When a Nb dopant on an In site (NbIn) in zinc-blende indium nitride (1 in 16) is calculated with DFT-LDA (remark: doubtful), the total magnetic moment per cell is 0.000 Bohr magnetons.
When a (100) film of Ba2Au5Ga (about 10 Å thick (on the ordered crystal's own axes), with Cu for the outermost Au) is calculated with DFT (PBEsol), the density of states N(E) averaged over approximately EF ± 0.2 eV is 0.463 states/eV per atom.
We ran HSEsol+SOC on a (110) slab of half-Heusler ZrNiGe (8.2 Å film) and found that its theoretical band gap is 0.32 eV.
When a neutral Ti-on-Nb antisite in TiNbMo2 (Fm-3m) (32-atom cell, from the pure elements) is calculated with PET-OMAD-S (machine-learned potential), the energy of formation is 0.12 eV.
We ran HSE06 hybrid DFT on In2Al3P2As3 (Imm2) and found that its length of lattice vector a is 4.061 Å, its unit-cell parameter b is 4.072 Å, its unit-cell parameter c is 28.83 Å, its calculated density is 4.160 g/cc, its mean NN distance is 2.469 Å and its shortest interatomic distance is 2.401 Å.
When NbMnRuAl (F-43m) is calculated with MACE-MPA-0 (machine-learned potential), the atomic volume is 14.4 Å^3/atom.
We ran DFT-LDA on a (110) film of ZrTiCoPd (about 8 Å thick (on the ordered crystal's own axes), with Ir for the outermost Co) and found that its work function φ is 4.26 eV.
We ran DFT (PBEsol) on a (10-10) film of Ta2Nb (about 12 Å thick ({211} on the underlying cubic axes), with Zr for the outermost Ta) and found that its mean NN distance is 2.807 Å, its thickness between the outermost atoms is 10.73 Å and its first-neighbor distance from a substitutional site to the film's host atoms is 2.852 Å.
We ran r2SCAN meta-GGA on a (001) slab of MoPt6Ni5 (Immm) (17.1 Å film) (remark: doubtful) and found that its surface energy is 2.20 J m⁻².
We ran optB88-vdW on Pd3Ag2Al (C2/m) and found that its density of states N(E) averaged over approximately EF ± 0.4 eV is 0.266 states/eV per atom.
We ran r2SCAN meta-GGA on an Au dopant on an Ag site (AuAg) (site 1 of 2) in BaAgO2 (P4/mmm) (25% Au) and found that its length of lattice vector a is 4.289 Å, its unit-cell parameter c is 3.662 Å, its average distance from the impurity site to the 4 nearest atoms is 2.038 Å and its relative change in volume per atom is 0.622 %.
We ran rev-vdW-DF2 on Pt2Co3Cu3 (C222) and found that its density of states N(E) averaged over approximately EF ± 0.4 eV is 1.146 states/eV per atom, its spin polarisation in the vicinity of the Fermi level is -65.22 % and its largest on-site spin moment is 1.739 Bohr magnetons.
We ran r2SCAN meta-GGA on the (001) surface of Ti2RhSi2 (C2/m) (7.9 Å film) and found that its mean NN distance is 2.454 Å, its distance between the top and bottom atomic planes of the slab is 6.362 Å and its shortest interatomic distance is 2.268 Å.
We ran DFT (PBEsol) on Mg3MnO4 (Cmmm) and found that its largest on-site spin moment is 4.212 Bohr magnetons.
When W substituting for V (site 2 of 8) in V2IrCoGe2 (Pm) (1 in 16) is calculated with AM05, the theoretical largest energy gap near the Fermi level is 0.381 eV and the theoretical energy of the lowest unoccupied state relative to the highest occupied state is 0.000 eV.
When a Ga dopant on a Cd site (GaCd) in Cu2CdSiS2Se2 (C2) (1 in 4) is calculated with PBEsol+D3 (remark: doubtful: it includes the strain energy of another functional's geometry), the energy of substitution is 0.61 eV.
When ZrS2 (Fd-3m) is calculated with PET-OMAD-S (machine-learned potential), the atomic volume is 22.6 Å^3/atom.
We ran r2SCAN meta-GGA on a (10-10) slab of AgAl5 (P-3m1) (9.9 Å film) and found that its density of states N(E) averaged over approximately EF ± 0.2 eV is 0.354 states/eV per atom.
We ran DFT (PBEsol) on Nb2AsP (C2) and found that its heat of formation is -0.92 eV/atom.
When Au3Te6BrCl2 (P1) is calculated with rVV10, the theoretical band gap is 0.00 eV.
When the (100) surface of La2TaN3O (Immm) (5.9 Å film) is calculated with HISS, the theoretical band gap is 1.69 eV.
When Ti5Te (Cmmm) is calculated with DFT (PBEsol), the atomic volume is 17.1 Å^3/atom.
When Sr3CoC3N3 (P63/m) is calculated with GAM (remark: doubtful: it includes the strain energy of another functional's geometry), the heat of formation is -0.33 eV/atom.
When MgCu2SnTe4 (P-42m) is calculated with r2SCAN meta-GGA, the length of lattice vector a is 6.220 Å and the unit-cell parameter c is 6.196 Å.